DFT-HSE06 run on O-site N near the a-HfO2/a-In2O3 interface, a-In2O3 side of interface 1, d = 0.6 Å (remark: one site in one model; one charge is only metastable; the glass itself may hold the carrier; includes a wider rearrangement of the stack; a lower state of another sort isn't counted; this method missed its lab check) finished: Et − Ev (+5/+4), a-In2O3 = 2.21 eV, Et − Ev (+5/+2), a-In2O3 = 2.17 eV